Compound	Case	Functional	Central atom–ligand distance d(Pt–Br) [angstrom]	∠Br–Pt–Br [degrees]
gaseous PtBr2	name: platinum dibromide	ωB97X-D3(BJ)	2.287	180